When tin substituting for sulfur in ordered ZnSe$_{0.25}$S$_{0.75}$ in P$\bar{4}$3m (ordered alloy) is calculated with DD-RSH-CAM, the luminescence band width at 300 K for capture of an electron by the defect with charge +1 is 0.42 eV.

We ran hybrid DFT (HSE06) on tin substituting for magnesium in ordered Mg$_{0.125}$Zn$_{0.875}$Se in F$\bar{4}$3m (ordered alloy) and found that its photoluminescence linewidth at 300 K for recombination of a valence-band hole with the defect in charge state +1 is 0.41 eV.

We ran DD-RSH-CAM on potassium substituting for hafnium in zircon-type hafnium(IV) silicate and found that its luminescence band width at 300 K for capture of an electron by the defect with charge -2 is 0.90 eV.

We ran DD-RSH-CAM on vanadium substituting for niobium in ferroelectric lithium metaniobate in R3c (remark: this method missed its lab check on levels) and found that its photoluminescence linewidth at 300 K for recombination of a valence-band hole with the defect in charge state -1 is 0.84 eV.

We ran DD-RSH-CAM on rhodium substituting for carbon in silicon carbodiimide nitride in Aea2 and found that its photoluminescence linewidth at 300 K for recombination of a valence-band hole with the defect in charge state -1 is 0.83 eV.

When bismuth substituting for selenium in cristobalite-like germanium(IV) selenide in I$\bar{4}$2d is calculated with hybrid DFT (HSE06) (remark: not checked against measurements), the photoluminescence linewidth at 300 K for recombination of a valence-band hole with the defect in charge state -1 is 0.39 eV.

We ran DD-RSH-CAM on iridium substituting for lead in macedonite (lead(II) titanate) and found that its luminescence band width at 300 K for capture of an electron by the defect with charge 0 is 0.65 eV.

When Fe on Hf's site in HfO2 in Pca21 is calculated with hybrid DFT (HSE06) (remark: this method missed its lab check on levels), the photoluminescence linewidth at 300 K for recombination of a valence-band hole with the defect in charge state -2 is 0.65 eV.

When cadmium substituting for yttrium in YAG (yttrium aluminium garnet) is calculated with hybrid DFT (HSE06) (remark: not checked against measurements), the luminescence band width at 300 K for capture of an electron by the defect with charge 0 is 0.61 eV.

We ran DD-RSH-CAM on a palladium interstitial defect in rutile germanium(IV) oxide in P4$_2$/mnm (remark: a lower state may be missing; this method missed its lab check on levels) and found that its luminescence band width at 300 K for capture of an electron by the defect with charge +3 is 0.76 eV.

When nitrogen substituting for oxygen in ordered Mg$_{0.5}$Zn$_{0.5}$O in Pmc2$_1$ (chemically ordered alloy, host site 2a with 2 Mg/2 Zn coordination, d$_{avg}$ = 1.98 Å) is calculated with DD-RSH-CAM (remark: this method missed its lab check on levels), the photoluminescence linewidth at 300 K for recombination of a valence-band hole with the defect in charge state -1 is 0.62 eV.

We ran DD-RSH-CAM on boron substituting for oxygen in B-diniobium pentoxide (Wyckoff position 8f, coordinated by 2 Nb at 1.94 Å on average) (remark: a lower state may be missing; an unsure finite-size correction) and found that its photoluminescence linewidth at 300 K for recombination of a valence-band hole with the defect in charge state +4 is 0.78 eV.

We ran DD-RSH-CAM on Fe on Dy's site in Dy2O3 in Ia-3 (on the 8a site with 6 O neighbours at a mean 2.28 Å) (remark: this method missed its lab check on levels) and found that its photoluminescence linewidth at 300 K for recombination of a valence-band hole with the defect in charge state -1 is 0.73 eV.

When interstitial C in wurtzite BeO in P63mc is calculated with DD-RSH-CAM (remark: a lower state may be missing; this method missed its lab check on levels), the luminescence band width at 300 K for capture of an electron by the defect with charge +1 is 1.16 eV.

We ran hybrid DFT (HSE06) on interstitial Pd in zinc-blende AlP in F-43m (remark: a lower state may be missing; this method missed its lab check on levels) and found that its luminescence band width at 300 K for capture of an electron by the defect with charge +1 is 0.27 eV.

We ran hybrid DFT (HSE06) on Ta on In's site in InAl3P4 in P-43m (an ordered alloy) and found that its photoluminescence linewidth at 300 K for recombination of a valence-band hole with the defect in charge state 0 is 0.23 eV.